We ran r²SCAN+rVV10 on TiO(C₄O₄) (space group P4, no. 75) and found that its E_form is -1.29 eV atom⁻¹. As measured, MgF2 (rutile, P42/mnm) has an electronic permittivity of 1.91. When α-PbO2-type MgF₂ is calculated with r²SCAN, the ε_inf is 1.97, the frequency of the lowest-lying optical mode is 149 cm⁻¹, the highest zone-centre vibrational frequency including the LO shift is 625 cm⁻¹ and the Pekar factor 1/ε∞ − 1/ε_0 is 0.324. We ran PBEsol, harmonic on CuF₃ (space group R3̄c, no. 167) and found that its lowest Γ-point optical phonon frequency (PBEsol, negative if imaginary) is 118 cm⁻¹, its highest Γ-point phonon frequency without LO-TO splitting (PBEsol) is 540 cm⁻¹, its lowest phonon frequency at cell-doubling q-points (PBEsol, negative if imaginary) is 90 cm⁻¹, its most negative imaginary-mode wavenumber calculated with the PBEsol functional (0 if none) is 0 cm⁻¹, its upper edge of the PBEsol phonon spectrum is 562 cm⁻¹ and its ⟨ωph⟩ from PBEsol is 285 cm⁻¹. When Rb2Se (Fm-3m) is measured, the density is 3.22 g/cm³ (cubic, 298 K) and the cohesive energy is 2.78 eV per atom (heats of formation). We ran r²SCAN on cubic Rb₂Se and found that its crystallographic density Dx is 3.18 g cm⁻³, its decomposition energy (negative if stable) is -180 meV/atom and its cohesive energy Ec is 2.60 eV atom⁻¹. We ran r²SCAN on ReB2-type RuB₂ and found that its net magnetic moment μ is 0.00 μB/atom. We ran the Bethe-Salpeter equation (on r²SCAN's bands) on KVO₂F₂ (space group P2₁/m, no. 11) and found that its total oscillator strength f_tot of the first bright exciton is 2.90 per nm³, its energy of the lowest singlet exciton relative to the lowest triplet is 120.1 meV, its f_osc (first bright exciton, optimal polarization) is 8.7 per nm³, its S1 exciton binding energy (BSE) is 1.878 eV and its splitting between the lowest singlet and the lowest bright exciton is 0.000 meV. When LuSBr (space group Pmmn) is calculated with r²SCAN+rVV10, the ε(0) is 9.6. When K₂CdGe₂F₁₂ (space group R3m, no. 160) is calculated with r²SCAN, the E_form is -2.79 eV atom⁻¹. When CaBeGe (space group P4/nmm, no. 129) is calculated with r²SCAN+rVV10, the width of the energy window where the principal components of Re ε differ in sign is 0.21 eV, the CIELAB chroma is 5, the CIELAB L* is 73, the red–green coordinate a* is -3, the b* is -4 and the lowest principal plasma energy is 0.69 eV. We ran GGA-PBEsol on Mg₃Ag₁₂Cd₃Al₂ (space group R32, no. 155) (wavelength: 633, thickness: 10) and found that its b* is 1, its CIELAB chroma is 1, its total solar absorptance of a smooth, flat surface is 23 %, its visible light transmittance of a film 10 nm thick is 21 %, its width of the energy window where the principal components of Re ε differ in sign is 0.00 eV and its polarization-dependent reflectance difference (633 nm) is 2 points. We ran GGA-PBEsol on Pa₃Sb₄ (space group I4̄3d, no. 220) and found that its calculated E_gap is 0.00 eV. When K2PdBr6 (space group Fm-3m) is calculated with r²SCAN with spin-orbit coupling, the valley splitting at the valence band maximum (r2SCAN) is 0.000 meV.